compound, symmetry, case, method, remark, electron affinity χ from a semilocal functional [eV], ionization potential (semilocal DFT) [eV]
LiMn(CO3)2 (01-1) surface, "P-1, no. 2", -, r²SCAN+rVV10, about 1.4 eV less on a face of like energy, 5.50, 6.73
gahnite (zinc aluminate), -, (100) face, r²SCAN+rVV10, -, 1.78, 6.55
Ag2HgGeTe3Se (11-2) surface, "Cm, no. 8", -, r²SCAN+rVV10, -, 4.78, 4.99
Cs2NaGaF6 (01-12) surface, "R-3m, no. 166", -, r²SCAN+rVV10, -, -0.20, 7.17
NbCoSn (110) surface, "F-43m, no. 216", -, r²SCAN+rVV10, -, 3.68, 4.84
Ca2Si5N8, Cc, (110) surface, r²SCAN+rVV10, -, 1.79, 5.52
ScIn3N4, Cm, (11-1) surface, r²SCAN+rVV10, from the mean of two faces 0.8 eV apart, 4.12, 5.17
Ca2MoO4, Pbca, (001) surface, DFT-r2SCAN, -, 1.55, 2.04